First-principles data

Q: What does DFT (r2SCAN) give for a substitutional Ni impurity in diamond cubic silicon (net charge: -1, unpaired electrons: 1) (remark: rough, as its electronic state depends on the k-points)?
A: The displacement of Ni from the lattice site is 0.13 Å.